Relaxed structures from a DFT study of one H2 molecule in amorphous As2Se3

They can include metastable forms, forms that only their symmetry keeps from distorting, and reference structures, such as a clean host or a free molecule. Many lattices were held, and may come from another functional. Learned potentials proposed many of the starting structures, and made any amorphous part.

A cell of the film with one added H2 (42 As, 2 H and 63 Se atoms), relaxed in r2SCAN+rVV10:
107
Lattice="14.9012 -0.2211 -0.0206 -0.2177 14.3998 -0.0265 -0.032 -0.0269 14.0221" pbc="T T T"
As 10.994 9.772 0.121
Se 1.723 12.033 0.185
As 5.653 6.116 0.439
As 12.344 3.576 0.492
As 4.613 1.234 0.68
As 2.069 4.188 0.876
As 1.084 0.57 1.002
As 9.373 5.346 1.208
Se 1.281 6.453 1.414
Se 13.559 11.923 1.737
Se 6.337 10.702 1.843
Se 0.532 2.791 2.054
Se 4.1 3.752 2.238
Se 9.513 7.523 2.267
Se 8.348 2.474 2.356
As 3.979 10.493 2.39
As 8.704 12.613 2.437
Se 3.425 0.042 2.738
Se 10.843 13.831 2.7
As 7.176 7.497 2.839
As 14.733 10.051 2.775
As 6.665 0.92 3.024
Se 12.633 8.93 3.065
As 10.538 2.7 3.434
Se 4.066 8.301 3.415
As 13.227 6.598 3.467
Se 0.728 6.915 3.657
Se 9.333 10.665 3.764
As 3.372 2.101 3.931
As 7.106 9.759 3.923
Se 14.738 0.144 4.22
Se 7.43 13.538 4.242
Se 13.555 3.507 4.471
Se 3.856 11.513 4.582
Se 10.821 0.654 4.718
Se 5.595 1.932 4.934
As 7.332 5.986 4.866
Se 0.18 11.342 4.939
As 13.194 12.642 4.93
Se 10.03 4.303 5.145
Se 5.07 6.221 5.613
As 4.235 9.358 5.63
Se 12.81 6.724 5.839
As 13.807 1.564 5.877
Se 8.671 7.606 6.148
As 12.231 4.445 6.223
Se 1.953 9.09 6.412
Se 11.892 9.873 6.554
Se 1.137 2.323 6.817
As 4.935 4.216 7.046
Se 1.996 5.485 7.027
Se 2.391 13.474 7.009
As 8.507 0.975 7.109
Se 13.188 13.224 7.289
Se 7.307 3.933 7.465
Se 9.134 13.11 7.474
Se 5.683 11.756 7.578
As 13.621 10.876 7.913
Se 10.332 2.229 8.059
As 7.285 8.106 8.062
As 0.454 4.103 8.283
As 2.179 7.578 8.282
As 10.975 9.023 8.626
As 1.278 0.147 8.719
Se 8.708 9.946 8.704
As 3.911 12.792 8.757
H 11.567 5.63 8.938
Se 14.756 7.586 8.851
Se 6.953 0.749 8.974
H 10.838 5.804 8.961
As 7.373 12.816 9.053
Se 4.669 5.159 9.241
Se 3.053 1.61 9.604
As 2.584 10.859 9.575
As 6.957 4.616 9.785
Se 8.089 6.75 9.883
Se 12.179 10.705 9.87
Se 13.214 1.369 9.97
As 10.829 0.965 10.055
Se 0.868 12.405 10.245
Se 1.526 3.241 10.307
As 12.862 3.637 10.786
As 0.329 8.73 11.079
As 10.477 3.029 11.463
Se 4.037 10.829 11.545
As 4.017 7.505 11.715
As 9.292 12.059 11.724
Se 13.182 7.521 11.815
As 6.387 -0.054 11.985
Se 1.671 6.938 12.011
Se 9.911 8.789 12.209
Se 4.569 5.241 12.388
As 2.979 12.883 12.388
Se 8.057 10.163 12.638
Se 6.195 2.133 12.768
Se 14.046 3.613 12.857
Se 8.34 13.938 12.915
Se 14.182 -0.027 13.29
Se 2.56 1.419 13.352
Se 7.754 5.638 13.44
As 14.263 12.003 13.406
Se 11.097 12.105 13.365
Se 10.899 1.893 13.514
Se 11.19 5.542 13.713
Se 4.957 8.357 13.784
Se 13.113 8.582 13.92
Se 4.951 13.201 13.893

A cell of the film with one added H2 (42 As, 2 H and 63 Se atoms), relaxed in r2SCAN+rVV10:
107
Lattice="14.9012 -0.2211 -0.0206 -0.2177 14.3998 -0.0265 -0.032 -0.0269 14.0221" pbc="T T T"
As 10.922 9.787 0.196
Se 1.727 12.071 0.201
As 12.278 3.763 0.387
As 5.5 6.115 0.453
As 4.599 1.262 0.66
As 1.98 4.203 0.899
As 1.051 0.578 0.988
As 9.24 5.36 1.036
Se 1.193 6.465 1.467
Se 6.268 10.704 1.846
Se 13.575 11.941 1.758
Se 0.42 2.789 2.022
Se 9.465 7.501 2.171
Se 4.001 3.775 2.275
Se 8.367 2.518 2.431
As 8.664 12.624 2.428
As 3.927 10.52 2.472
Se 3.425 0.033 2.686
Se 10.824 13.799 2.72
As 7.138 7.499 2.78
As 14.733 10.057 2.784
As 6.657 0.963 3.034
Se 12.619 8.955 3.082
As 10.596 2.656 3.467
As 13.19 6.627 3.542
Se 4.013 8.31 3.46
Se 0.689 6.931 3.722
Se 9.291 10.667 3.735
As 3.309 2.07 3.917
As 7.076 9.738 3.908
Se 7.386 13.548 4.235
Se 14.775 0.177 4.254
Se 13.597 3.527 4.562
Se 3.931 11.506 4.68
Se 10.838 0.604 4.758
As 7.364 5.972 4.778
Se 5.519 1.919 4.939
Se 0.239 11.363 4.929
As 13.252 12.668 4.969
Se 10.093 4.322 5.114
Se 5.105 6.155 5.544
As 4.269 9.325 5.683
As 13.88 1.581 5.949
Se 12.808 6.751 5.921
Se 8.709 7.654 5.979
As 12.231 4.466 6.288
Se 1.987 9.128 6.511
Se 12.027 9.898 6.557
Se 1.221 2.349 6.862
As 8.528 0.817 7.073
As 4.969 4.231 7.087
Se 2.071 5.536 7.103
Se 2.46 13.455 7.057
Se 7.337 3.728 7.28
Se 13.278 13.248 7.331
Se 9.165 12.96 7.47
Se 5.692 11.545 7.726
As 13.737 10.908 7.941
Se 10.318 2.131 8.041
As 7.601 7.822 8.107
As 0.552 4.12 8.348
As 2.181 7.614 8.381
As 11.173 8.975 8.625
As 1.374 0.183 8.751
Se 8.872 9.764 8.765
As 3.947 12.714 8.822
Se 6.954 0.603 8.928
Se 14.736 7.581 8.886
As 7.428 12.696 9.082
Se 5.045 5.285 9.249
Se 8.787 6.296 9.55
Se 3.169 1.629 9.625
As 7.28 4.402 9.614
As 2.56 10.84 9.655
Se 13.265 1.47 9.923
Se 12.289 10.707 9.885
As 10.922 0.883 10.023
Se 0.893 12.448 10.301
Se 1.663 3.268 10.352
As 12.736 3.718 10.705
H 6.642 7.888 10.84
H 6.336 8.571 10.823
As 0.189 8.736 11.134
As 10.422 2.921 11.433
Se 4.034 10.83 11.611
As 3.765 7.491 11.801
Se 13.008 7.555 11.815
As 9.337 12.137 11.774
As 6.392 -0.031 11.963
Se 1.444 6.923 12.137
Se 9.806 8.869 12.273
Se 4.389 5.239 12.438
As 2.997 12.909 12.408
Se 6.136 2.165 12.683
Se 8.018 10.328 12.708
Se 13.971 3.75 12.752
Se 8.373 14.062 12.88
Se 14.161 -0.042 13.272
Se 7.565 5.721 13.343
Se 2.536 1.441 13.35
Se 10.97 5.56 13.442
As 14.262 11.995 13.419
Se 10.933 1.925 13.538
Se 11.104 12.129 13.455
Se 4.767 8.351 13.847
Se 4.976 13.248 13.913
Se 12.999 8.534 13.97

A cell of the film with one added H2 (42 As, 2 H and 63 Se atoms), relaxed in r2SCAN+rVV10:
107
Lattice="14.9012 -0.2211 -0.0206 -0.2177 14.3998 -0.0265 -0.032 -0.0269 14.0221" pbc="T T T"
As 10.939 9.753 0.137
Se 1.725 12.066 0.195
As 12.3 3.666 0.433
As 5.558 6.106 0.469
As 4.605 1.257 0.69
As 2.022 4.209 0.912
As 1.064 0.592 0.989
As 9.302 5.337 1.13
Se 1.228 6.475 1.449
Se 13.56 11.955 1.738
Se 6.302 10.688 1.857
Se 0.456 2.803 2.039
Se 9.478 7.507 2.206
Se 4.032 3.782 2.303
Se 8.357 2.468 2.4
As 3.946 10.476 2.42
As 8.676 12.6 2.458
Se 3.407 0.046 2.721
Se 10.828 13.787 2.736
As 7.149 7.479 2.8
As 14.719 10.075 2.774
As 6.655 0.925 3.053
Se 12.608 8.968 3.062
As 10.572 2.647 3.447
Se 4.035 8.288 3.449
As 13.19 6.637 3.498
Se 0.688 6.953 3.693
Se 9.304 10.642 3.77
As 7.084 9.719 3.922
As 3.333 2.083 3.952
Se 14.746 0.175 4.247
Se 7.404 13.53 4.265
Se 13.572 3.532 4.535
Se 3.862 11.499 4.613
Se 10.826 0.613 4.756
As 7.352 5.938 4.79
Se 0.21 11.372 4.926
Se 5.552 1.917 4.96
As 13.218 12.669 4.97
Se 10.055 4.3 5.104
Se 5.113 6.2 5.589
As 4.246 9.346 5.664
As 13.83 1.583 5.926
Se 12.792 6.756 5.874
Se 8.778 7.544 6.003
As 12.207 4.477 6.255
Se 1.966 9.13 6.48
Se 12.05 9.887 6.533
Se 1.168 2.353 6.851
Se 2.386 13.497 7.025
As 8.511 0.908 7.12
As 4.952 4.242 7.077
Se 2.025 5.528 7.054
Se 13.248 13.249 7.333
Se 7.328 3.836 7.382
Se 5.687 11.844 7.503
Se 9.155 13.048 7.501
As 13.726 10.908 7.943
Se 10.344 2.183 8.03
As 7.52 7.921 8.018
As 0.5 4.137 8.32
As 2.15 7.599 8.34
As 11.121 8.979 8.579
Se 8.843 9.839 8.643
As 1.318 0.211 8.742
As 3.91 12.795 8.756
Se 14.717 7.577 8.87
H 5.029 9.368 8.902
Se 7.006 0.709 9.03
As 7.373 12.763 9.061
Se 4.869 5.283 9.244
H 4.806 8.757 9.278
Se 3.122 1.653 9.606
As 2.567 10.876 9.619
As 7.127 4.531 9.708
Se 8.49 6.523 9.721
Se 13.247 1.479 9.929
Se 12.253 10.681 9.866
As 10.894 0.931 10.024
Se 1.611 3.292 10.327
Se 0.896 12.461 10.288
As 12.763 3.725 10.744
As 0.249 8.728 11.108
As 10.429 2.969 11.447
Se 4.052 10.876 11.575
As 9.296 12.055 11.717
As 3.89 7.47 11.773
Se 13.095 7.526 11.831
As 6.397 -0.043 12.002
Se 1.547 6.926 12.08
Se 9.885 8.783 12.204
Se 4.477 5.218 12.426
As 2.988 12.919 12.402
Se 8.031 10.165 12.603
Se 6.213 2.144 12.775
Se 13.992 3.698 12.795
Se 8.358 13.938 12.912
Se 14.176 -0.026 13.263
Se 2.556 1.461 13.361
Se 7.634 5.646 13.414
As 14.267 12.008 13.409
Se 11.089 12.079 13.37
Se 10.914 1.893 13.517
Se 11.056 5.54 13.566
Se 4.863 8.348 13.818
Se 4.954 13.238 13.93
Se 13.05 8.547 13.962

A cell of the film with one added H2 (42 As, 2 H and 63 Se atoms), relaxed in r2SCAN+rVV10:
107
Lattice="14.9012 -0.2211 -0.0206 -0.2177 14.3998 -0.0265 -0.032 -0.0269 14.0221" pbc="T T T"
H 1.702 9.566 0.006
As 10.98 9.763 0.124
Se 1.733 12.254 0.233
As 5.647 6.036 0.427
As 12.34 3.625 0.47
As 4.603 1.273 0.689
As 2.049 4.223 0.923
As 1.061 0.631 1.008
As 9.373 5.343 1.192
Se 1.232 6.458 1.438
Se 6.305 10.71 1.818
Se 13.582 11.975 1.753
Se 0.483 2.847 2.07
Se 9.495 7.528 2.243
Se 4.062 3.794 2.311
Se 8.345 2.485 2.393
As 3.953 10.503 2.384
As 8.68 12.623 2.446
Se 3.398 0.068 2.722
Se 10.827 13.821 2.736
As 7.154 7.491 2.797
As 14.728 10.082 2.785
As 6.647 0.937 3.039
Se 12.612 8.984 3.062
Se 4.033 8.305 3.398
As 10.549 2.686 3.458
As 13.175 6.644 3.473
Se 0.674 6.942 3.675
Se 9.297 10.662 3.757
As 7.073 9.747 3.892
As 3.334 2.106 3.955
Se 14.713 0.179 4.245
Se 7.397 13.539 4.249
Se 13.562 3.538 4.564
Se 3.861 11.513 4.582
Se 10.809 0.643 4.755
As 7.325 5.983 4.821
Se 0.192 11.368 4.946
Se 5.553 1.908 4.958
As 13.199 12.661 4.971
Se 10.032 4.321 5.133
Se 5.059 6.197 5.558
As 4.24 9.35 5.616
Se 12.772 6.771 5.848
As 13.807 1.575 5.94
Se 8.649 7.639 6.07
As 12.194 4.498 6.269
Se 1.964 9.107 6.432
Se 11.97 9.891 6.546
Se 1.154 2.315 6.854
As 4.926 4.22 7.029
Se 2.01 5.492 7.032
Se 2.413 13.443 7.049
As 8.5 0.923 7.103
Se 13.228 13.237 7.334
Se 7.302 3.86 7.373
Se 9.148 13.065 7.474
Se 5.68 11.66 7.647
As 13.676 10.885 7.938
Se 10.303 2.216 8.055
As 7.386 8.011 8.095
As 0.499 4.102 8.323
As 2.195 7.583 8.289
As 11.062 8.973 8.595
As 1.315 0.157 8.745
Se 8.794 9.872 8.708
As 3.929 12.755 8.804
Se -0.132 7.809 8.882
Se 6.948 0.688 8.969
As 7.397 12.766 9.063
Se 4.791 5.223 9.211
Se 3.113 1.605 9.607
As 2.58 10.851 9.646
As 7.056 4.536 9.703
Se 8.349 6.578 9.767
Se 13.224 1.447 9.938
Se 12.223 10.658 9.878
As 10.857 0.961 10.043
Se 1.607 3.247 10.326
Se 0.878 12.418 10.301
As 12.797 3.7 10.767
As 0.36 8.646 11.113
As 10.445 3.01 11.467
Se 4 10.839 11.635
As 4.011 7.434 11.717
As 9.314 12.061 11.712
Se 13.18 7.501 11.842
Se 1.678 6.784 11.949
As 6.405 -0.041 11.998
Se 9.901 8.78 12.211
Se 4.616 5.175 12.345
As 3.003 12.959 12.386
Se 8.058 10.173 12.614
Se 6.23 2.145 12.779
Se 14.022 3.653 12.817
Se 8.366 13.943 12.906
Se 14.138 0.023 13.305
Se 2.551 1.483 13.36
Se 7.754 5.617 13.428
Se 11.111 12.093 13.359
As 14.279 12.064 13.42
Se 10.898 1.912 13.533
Se 11.155 5.558 13.662
Se 4.931 8.272 13.803
Se 13.098 8.577 13.944
Se 4.955 13.253 13.924
H 1.757 8.798 13.992

A cell of the film with one added H2 (42 As, 2 H and 63 Se atoms), relaxed in r2SCAN+rVV10:
107
Lattice="14.9012 -0.2211 -0.0206 -0.2177 14.3998 -0.0265 -0.032 -0.0269 14.0221" pbc="T T T"
Se 1.825 12.068 0.131
As 5.697 6.111 0.488
As 12.36 3.572 0.565
As 4.65 1.241 0.688
As 2.048 4.185 0.824
As 1.136 0.553 0.936
As 9.41 5.413 1.289
Se 1.252 6.451 1.349
Se 13.759 12.05 1.707
Se 0.525 2.769 2.005
Se 6.358 10.72 1.95
H 11.152 11.466 1.971
Se 4.056 3.777 2.221
Se 9.508 7.608 2.334
H 10.712 10.96 2.307
As 3.972 10.48 2.373
Se 8.293 2.593 2.514
Se 3.386 0.062 2.733
As -0.107 10.341 2.798
As 8.617 12.606 2.818
As 7.168 7.474 2.857
Se 12.675 9.003 3.043
As 6.611 1.002 3.123
Se 10.73 13.87 3.05
Se 4.005 8.282 3.384
As 13.22 6.667 3.461
As 10.498 2.792 3.56
Se 0.724 6.901 3.6
As 3.248 2.142 3.885
As 6.936 9.666 4.043
Se 14.588 0.193 4.217
Se 9.084 10.701 4.292
Se 7.257 13.653 4.463
Se 13.584 3.542 4.574
Se 3.783 11.485 4.569
As 7.304 5.927 4.861
Se 0.227 11.421 4.93
Se 10.726 0.825 4.968
Se 5.433 1.991 4.982
As 13.164 12.628 4.985
Se 10.081 4.492 5.205
Se 5.024 6.167 5.552
As 4.137 9.324 5.613
Se 12.926 6.807 5.857
As 13.767 1.579 5.959
Se 8.598 7.615 6.104
As 12.278 4.56 6.293
Se 1.853 9.052 6.38
Se 11.977 9.898 6.493
Se 1.136 2.282 6.862
Se 1.984 5.456 7.016
Se 2.419 13.473 7.019
As 4.87 4.223 7.067
As 8.463 1.018 7.209
Se 13.237 13.223 7.338
Se 7.255 3.886 7.407
Se 5.737 11.768 7.53
Se 9.201 13.188 7.563
As 13.685 10.856 7.905
As 7.332 8.043 8.115
Se 10.225 2.362 8.183
As 2.183 7.563 8.243
As 0.478 4.077 8.324
As 11.039 8.948 8.521
Se 8.789 9.897 8.629
As 1.33 0.145 8.75
As 3.966 12.774 8.739
Se -0.122 7.765 8.895
Se 6.941 0.709 9.093
As 7.395 12.787 9.072
Se 4.736 5.242 9.246
Se 3.113 1.62 9.6
As 2.674 10.827 9.571
As 7.001 4.565 9.736
Se 8.279 6.616 9.8
Se 12.233 10.582 9.839
Se 13.175 1.464 9.972
As 10.801 1.024 10.107
Se 1.588 3.239 10.331
Se 0.963 12.364 10.267
As 12.779 3.708 10.844
As 0.403 8.69 11.087
Se 4.157 10.824 11.52
As 10.436 3.036 11.587
As 9.338 11.967 11.64
As 4.119 7.486 11.735
Se 13.296 7.439 11.852
Se 1.773 6.905 11.987
Se 10.037 8.623 12.022
As 6.511 -0.111 12.086
As 3.1 12.891 12.344
Se 4.661 5.225 12.413
Se 8.189 9.99 12.529
Se 6.349 2.084 12.868
Se 14.019 3.608 12.881
Se 8.436 13.733 13.021
Se 11.253 11.956 13.13
Se 14.255 -0.062 13.17
Se 2.632 1.424 13.312
As 14.364 11.981 13.349
Se 7.806 5.649 13.504
Se 10.911 1.878 13.615
Se 11.226 5.553 13.79
Se 5.016 8.351 13.819
Se 13.198 8.536 13.938
As 11.001 9.62 13.961
Se 4.999 13.195 13.951

A cell of the film with one added H2 (42 As, 2 H and 63 Se atoms), relaxed in r2SCAN+rVV10:
107
Lattice="14.9012 -0.2211 -0.0206 -0.2177 14.3998 -0.0265 -0.032 -0.0269 14.0221" pbc="T T T"
Se 1.752 12.065 0.133
As 10.982 9.758 0.16
As 12.292 3.678 0.435
As 5.541 6.123 0.44
As 4.619 1.235 0.638
As 2.071 4.182 0.804
As 1.073 0.581 0.977
As 9.293 5.369 1.172
Se 1.322 6.453 1.374
Se 13.631 11.944 1.717
Se 6.203 10.681 1.836
Se 0.503 2.82 1.983
Se 4.078 3.758 2.204
Se 9.435 7.55 2.236
Se 8.347 2.513 2.4
As 3.845 10.453 2.385
As 8.606 12.533 2.462
Se 10.735 13.798 2.616
Se 3.418 0.045 2.696
As 7.105 7.446 2.815
As -0.138 10.299 2.798
As 6.657 0.945 3.02
Se 12.739 8.781 2.964
As 10.563 2.669 3.431
As 13.371 6.48 3.427
Se 3.985 8.272 3.424
Se 0.856 6.838 3.649
H 11.603 11.501 3.645
As 3.343 2.104 3.89
As 6.906 9.687 3.91
Se 9.114 10.591 3.873
H 11.74 10.815 3.917
Se 7.371 13.539 4.243
Se 0.118 0.46 4.387
Se 13.584 3.507 4.488
Se 3.771 11.498 4.569
Se 10.86 0.588 4.67
As 7.33 5.964 4.846
Se 5.55 1.934 4.92
Se 0.097 11.365 4.965
As 13.293 12.867 4.986
Se 10.07 4.284 5.133
Se 5.062 6.173 5.563
As 4.156 9.352 5.628
Se 12.854 6.735 5.767
As 13.948 1.644 5.954
Se 8.63 7.651 6.085
As 12.253 4.474 6.229
Se 1.877 9.124 6.413
Se 11.885 9.922 6.581
Se 1.24 2.433 6.906
Se 2.428 13.526 7.014
As 8.549 0.899 7.082
As 4.937 4.221 7.066
Se 2.042 5.553 7.115
Se 7.313 3.846 7.394
Se 13.238 13.276 7.384
Se 5.699 11.726 7.539
Se 9.179 13.039 7.463
As 13.638 10.903 7.916
Se 10.367 2.177 8.02
As 7.392 7.981 8.135
As 2.156 7.676 8.318
As 0.545 4.169 8.418
As 11.053 8.986 8.641
As 3.95 12.783 8.736
As 1.354 0.2 8.752
Se 14.723 7.623 8.84
Se 8.77 9.856 8.765
Se 6.999 0.685 8.954
As 7.403 12.748 9.027
Se 4.824 5.269 9.224
Se 3.159 1.635 9.633
As 2.596 10.87 9.557
As 7.072 4.527 9.724
Se 8.398 6.544 9.779
Se 13.265 1.501 9.934
Se 12.218 10.699 9.888
As 10.915 0.934 10.018
Se 0.908 12.439 10.242
Se 1.662 3.267 10.396
As 12.752 3.742 10.741
As 0.241 8.744 11.083
As 10.424 2.966 11.439
Se 4.065 10.83 11.514
As 3.926 7.504 11.708
As 9.303 12.054 11.745
Se 13.082 7.533 11.756
As 6.416 -0.063 11.958
Se 1.577 6.936 12.001
Se 9.856 8.793 12.265
As 3.019 12.901 12.338
Se 4.5 5.247 12.373
Se 6.186 2.131 12.716
Se 8.024 10.198 12.674
Se 13.979 3.729 12.792
Se 8.372 13.968 12.898
Se 14.163 -0.038 13.265
Se 2.558 1.405 13.319
Se 7.633 5.628 13.437
As 14.288 12 13.373
Se 11.1 12.086 13.392
Se 10.915 1.904 13.515
Se 11.039 5.557 13.594
Se 4.866 8.369 13.768
Se 13.063 8.512 13.913
Se 4.978 13.207 13.873

A cell of the film with one added H2 (42 As, 2 H and 63 Se atoms), relaxed in r2SCAN+rVV10:
107
Lattice="14.4986 0.0658 0.3982 0.066 14.5726 -0.5141 0.3982 -0.5143 14.3585" pbc="T T T"
Se 4.473 5.519 0.193
As 11.848 3.499 0.429
Se 8.555 13.627 0.544
As 0.998 13.911 0.533
Se 7.721 3.253 0.56
Se 12.465 7.062 0.902
Se 3.278 14.101 1.286
As 14.555 5.953 1.358
As 8.834 8.599 1.369
Se 0.351 11.702 1.392
Se 10.992 1.596 1.642
Se 2.702 3.304 1.551
Se 13.817 3.657 1.801
Se 3.969 10.345 1.828
Se 10.118 10.538 1.842
As 4.946 4.122 2.065
As 7.057 12.892 2.27
As 8.931 2.437 2.539
As 3.478 8.085 2.633
As 9.727 4.809 2.808
Se 1.124 8.587 2.753
Se 6.847 8.494 2.879
Se 5.957 0.449 3.227
Se 11.578 13.227 3.224
Se 0.18 6.498 3.295
As 5.452 10.495 3.702
Se 10.216 7.871 3.83
As 13.863 12.63 3.828
As 2.226 -0.081 3.948
As 2.179 3.713 3.898
Se 7.602 5.204 3.871
Se 4.085 5.177 4.14
Se 8.27 13.083 4.357
Se 11.211 4.567 4.681
As 8.118 7.468 4.736
Se 3.66 12.982 4.699
Se 13.154 10.564 4.841
Se 13.638 1.732 4.921
Se 4.242 8.784 4.885
Se 3.329 1.806 4.954
As 10.959 11.632 4.967
As 11.228 2.197 5.1
As 1.764 11.687 5.488
As 6.554 0.13 5.636
Se 7.711 2.23 5.777
Se 7.639 10.391 6.482
Se 11.164 13.344 6.697
As 2.087 4.445 6.962
Se 2.51 6.793 6.984
Se 0.735 13.352 6.95
As 6.017 11.964 7.213
As 13.858 2.211 7.269
Se 14.189 4.615 7.363
Se 11.022 6.772 7.394
Se 2.944 10.72 7.358
Se 11.476 2.442 7.533
Se 14.137 8.77 7.734
Se 8.117 4.853 7.791
Se 7.576 13.728 7.947
Se 10.772 10.021 7.955
As 8.122 2.459 8.151
Se 3.794 -0.065 8.317
As 7.811 8.93 8.453
As 12.088 11.987 8.455
As 2.361 12.76 8.642
As 0.897 7.207 8.726
Se 5.415 8.685 8.849
As 12.108 8.284 8.953
As 10.109 5.303 9.063
Se 5.938 2.489 9.158
Se 2.685 4.05 9.3
As 5.556 10.968 9.54
H 12.591 0.698 9.642
As 5.719 0.169 9.797
H 13.319 0.702 9.82
Se 2.205 8.675 10.128
Se 7.858 10.645 10.142
As 0.736 3.083 10.229
Se 10.966 12.944 10.37
Se 9.194 6.972 10.622
Se 14.114 10.982 10.665
Se 1.538 0.861 10.887
Se 4.847 5.798 10.985
As 13.178 13.127 11.39
Se 8.76 3.711 11.606
As 2.826 6.915 11.703
As 4.038 13.574 11.664
Se 12.151 5.162 11.792
Se 8.22 0.24 12.186
As 6.108 7.516 12.156
Se 1.282 3.886 12.439
As 9.878 5.652 12.525
Se 11.901 8.798 12.638
Se 1.931 12.732 12.631
Se 5.874 12.463 12.792
As 13.367 6.902 12.932
Se 4.553 1.177 12.995
Se 13.021 1.51 13.007
Se 4.053 8.508 13.035
As 13.881 10.216 12.951
As 0.881 1.573 13.126
As 9.548 2.024 13.125
Se 12.88 12.307 13.651
As 6.572 0.103 13.987
Se 6.891 6.173 14.043
Se 7.925 9.452 14.055
As 9.796 10.961 14.055

A cell of the film with one added H2 (42 As, 2 H and 63 Se atoms), relaxed in r2SCAN+rVV10:
107
Lattice="14.4986 0.0658 0.3982 0.066 14.5726 -0.5141 0.3982 -0.5143 14.3585" pbc="T T T"
H 1.117 8.738 0.019
Se 4.478 5.572 0.203
As 11.837 3.495 0.433
Se 8.528 13.628 0.547
As 0.958 13.874 0.525
Se 7.755 3.246 0.56
Se 12.456 7.084 0.888
As 8.813 8.584 1.302
Se 3.234 14.087 1.289
As 14.527 5.959 1.403
Se 0.323 11.658 1.365
Se 11.015 1.565 1.624
Se 2.682 3.333 1.557
Se 13.788 3.66 1.827
Se 10.097 10.528 1.772
Se 3.865 10.269 1.973
As 4.924 4.133 2.052
As 7.018 12.878 2.259
As 8.947 2.381 2.533
As 3.475 7.984 2.775
Se 6.859 8.454 2.844
As 9.759 4.743 2.857
Se 1.135 8.509 3.026
Se 11.556 13.192 3.138
Se 5.918 0.437 3.212
Se 10.242 7.839 3.749
As 5.47 10.414 3.739
Se 14.589 6.493 3.763
As 13.834 12.601 3.788
As 2.19 -0.072 3.95
As 2.167 3.694 3.923
Se 7.625 5.18 3.869
Se 4.081 5.142 4.183
Se 8.233 13.076 4.343
As 8.163 7.455 4.697
Se 3.605 12.984 4.707
Se 11.215 4.49 4.758
Se 13.113 10.551 4.825
Se 3.333 1.794 4.947
As 10.913 11.613 4.887
Se 4.384 8.661 4.975
Se 13.623 1.67 5.103
As 11.207 2.131 5.214
As 1.694 11.747 5.516
As 6.513 0.12 5.622
Se 7.655 2.229 5.755
Se 7.633 10.385 6.477
Se 11.12 13.333 6.604
As 1.988 4.454 6.963
Se 2.422 6.797 6.964
Se 0.733 13.437 7.008
As 6.004 11.957 7.198
Se 2.894 10.732 7.349
As 13.788 2.196 7.447
Se 10.99 6.818 7.366
Se 14.091 4.608 7.463
Se 11.397 2.37 7.661
Se 8.109 4.846 7.779
Se 14.109 8.804 7.779
Se 7.571 13.721 7.916
As 8.101 2.451 8.124
Se 10.742 10.086 8.051
Se 3.799 -0.067 8.332
As 12.182 12.031 8.318
As 7.809 8.942 8.459
As 2.367 12.767 8.666
As 0.876 7.237 8.765
Se 5.409 8.685 8.836
As 10.128 5.292 9.012
As 12.064 8.298 8.969
Se 5.939 2.478 9.177
Se 2.684 4.066 9.276
As 5.532 10.968 9.527
As 5.738 0.152 9.797
Se 2.245 8.687 10.13
Se 7.833 10.663 10.14
Se 11.241 13.377 10.09
As 0.751 3.116 10.253
Se 9.218 6.942 10.596
Se 14.077 11.044 10.589
Se 1.56 0.891 10.888
Se 4.916 5.785 10.922
As 13.329 13.255 11.342
Se 8.821 3.674 11.577
As 2.953 6.95 11.71
As 4.043 13.576 11.674
Se 12.196 5.182 11.772
As 6.258 7.458 12.075
Se 8.242 0.216 12.172
Se 1.333 3.909 12.459
As 9.915 5.627 12.497
Se 11.889 8.805 12.601
Se 1.932 12.711 12.628
Se 5.868 12.46 12.81
As 13.386 6.933 12.918
Se 4.267 8.553 12.936
As 13.813 10.308 12.884
Se 4.566 1.177 12.996
Se 13.043 1.559 12.974
As 0.901 1.596 13.127
As 9.572 1.994 13.122
Se 12.768 12.379 13.546
H 1.367 8.573 13.732
As 6.593 0.097 13.978
Se 6.946 6.112 14.017
As 9.718 10.964 14.012
Se 7.835 9.469 14.068
